DFT results

We ran r2SCAN+rVV10 on one CH4 molecule in Si40C44H60 model of a-SiC:H at 42 at% H (saddle point at one cell's diffusion bottleneck, centred 1.52 Å from the closest atom of the pristine glass, with a shortest contact of 1.77 Å (H–H)) (remark: the glass is a bond-switching model; a lower path may be missing) and found that its ω_harm of the guest (13th highest mode, fixed host) is 290 cm^-1 and its ω_harm of the guest (14th highest mode, fixed host) is 230 cm^-1.
We ran r2SCAN+rVV10 on the reaction Si-O + NH3 → Si-NH2 + H-O of one molecule with one Si-O bond in Si32P4O74 model of phosphosilicate glass with one phosphorus atom per eight silicon atoms (at one 1.63 Å bond picked for a low transition state and for a low product, with the attacked Si bonded to 4 O, and the leaving O to 1 P and 1 Si at an angle of 155° to the bond, in the product) (remark: the glass is a bond-switching model) and found that its r(Si_attacked–O_leaving) is 3.81 Å, its separation between the Si under attack and the incoming molecule's N is 1.69 Å, its separation between the incoming molecule's N and the transferred H is 4.63 Å and its interatomic distance between the departing O and the migrating H is 1.01 Å.